Calculated properties

With BLYP, we obtain for MoV2TiO8 (space group P-1) a DOS within ~0.4 eV of E_F of 0.529 states/eV per atom, a spin polarisation of the electronic states near the Fermi level of 50.65 % and a largest local spin magnetic moment μ_spin of 1.242 Bohr magnetons.
Calculations on a neutral missing silicon atom (next to 2 Si and 6 Zr) in ZrSi2 (space group Cmcm) (in the silicon-rich limit, using a cell of 30 atoms) with DFT (PBE) (remark: doubtful: it includes the strain energy of another functional's geometry) yield an E_form of 1.14 eV.
Calculations on Nb2N (space group P-3m1) with DFT (r2SCAN) yield a DOS within ~0.4 eV of E_F of 0.459 states/eV per atom.
With DFT (PBEsol), we obtain for the (100) surface of InGa2P2Sb (space group I-4m2) (6.2 Å film) an average nearest-neighbor distance of 2.450 Å, an extent of the slab's atomic coordinates along the surface normal of 4.836 Å and a shortest interatomic contact of 2.345 Å.
Calculations on a neutral sodium-on-thallium antisite in TlNaO2 (space group R-3m) (28-site supercell) with RPBE yield a calculated largest eigenvalue gap in the neighborhood of the Fermi level of 1.162 eV and a calculated energy of the lowest unoccupied state relative to the highest occupied state of 0.000 eV.
With DFT (PBEsol), we obtain for CuCrF4 (space group Cmmm) an average volume per atom of 11.9 A^3/atom.
With DFT (PBEsol), we obtain for a neutral missing cobalt atom in AlCo2V (space group Fm-3m) (32-site supercell) (remark: doubtful: the average over energy may be far from the value at the Fermi level itself, and can even change the other way) a spin polarisation of the electronic states near the Fermi level of 50.04 %.
With PW91, we obtain for AlTlSe2 (space group I4/mcm) a calculated electronic band gap of 0.42 eV.
With WC, we obtain for the (110) surface of AlN (space group F-43m) (7.7 Å film) (remark: doubtful: it includes the strain energy of another functional's geometry) an E_surf of 2.48 J m⁻².
Calculations on oxygen incorporated on the nitrogen sublattice (site 1 of 2) in InSc2N3 (space group Immm) (+2.4% biaxial strain in the (001) plane (cubic {110}), 1 in 15 substituted) with MACE-MPA-0 (machine-learned potential) yield a substitutional energy of -3.04 eV.
Calculations on a freestanding sheet of Sb2As2P3I3 with DFT (PBE) (remark: doubtful) yield an ionization energy of 5.51 eV.
With DFT (PBE), we obtain for Al2Ga2P3As (space group Amm2) a hole eff. mass (directional harmonic avg.) of 0.226 m_0.
Calculations on a neutral missing sulfur atom (site 2 of 3) in ZrHfS3Se (space group P3m1) (24-site supercell) with r²SCAN+D3(BJ) yield an average outward displacement of the defect's nearest neighbors of 0.080 Å and a max. displacement of host atoms of 0.082 Å.
With DFT (PBE), we obtain for NbTiCaBaO6 (space group Pmmm) a DOS within ~0.4 eV of E_F of 0.209 states/eV per atom.
Calculations on NbSiC2 (space group P3m1) with DFT (PBE) yield a bulk modulus of 194 GPa.
With SevenNet-l3i5 (machine-learned potential), we obtain for Al2Zn2MgSi3N8 (space group Pm) a formation energy from the elements of -0.95 eV per atom.
With PET-OMAD-S+D3(BJ) (machine-learned potential), we obtain for bromine incorporated on the tellurium sublattice (site 2 of 4) in Ga3In3Se2Te4 (space group Cm) (1/12 substitution) a substitutional energy of -0.37 eV.
Calculations on SnSi4Ge2C3 (space group Imm2) with PET-OMAD-S (machine-learned potential) yield a formation energy from the elements of 0.30 eV per atom.
Calculations on a (11-20) film of NbB2 (about 9 Å thick, with Hf for the outermost Nb) with DFT (PBE) yield a work function Φ of 4.63 eV.
With DFT (PBE), we obtain for a (111)-oriented L12 NiFe3 surface (4.0 Å slab) a DOS within ~0.2 eV of E_F of 1.153 states/eV per atom, a spin polarisation of the electronic states near the Fermi level of -68.70 % and a largest local spin magnetic moment μ_spin of 2.663 Bohr magnetons.
Calculations on a (110)-oriented rock-salt CaO surface (space group Fm-3m) (5.1 Å slab) with rigid-ion Morse (force field) yield an E_surf of 1.48 J m⁻². Experiment gives CaO (Fm-3m) a mean surface energy of 1.31 J/m² (298 K, surface enthalpy).
Calculations on a (100) surface slab of MoTiSi2 (thickness t ≈ 8 Å (ordered-cell indices), Zr substitution at the outermost Ti sites) with rev-vdW-DF2 yield a DOS within ~0.2 eV of E_F of 0.624 states/eV per atom.
With DFT (r2SCAN), we obtain for V2NbTaO10 (space group Pm) an enthalpy of mixing ΔH_mix from the P2/m end members TaVO5 and NbVO5 of 0.148 meV atom⁻¹.
With DFT (PBE), we obtain for Zn3HgCdS5 (space group R3m) (remark: doubtful: it includes the strain energy of another functional's geometry) a formation energy from the elements of -0.59 eV per atom.